otherwise H-covered Si(001)-2×1 with rebonded SB steps, reaction SiH3CH3(g) → SiH2CH3* + H* (dissociative adsorption) at the two atoms of the upper terrace's last dimer (bare Si and bare Si), 4.73 nm² cell | r2SCAN+rVV10 | Si-Si bond length of the newly formed bond in the product: 2.34 Å | d_H-Si (new bond, final state): 1.50 Å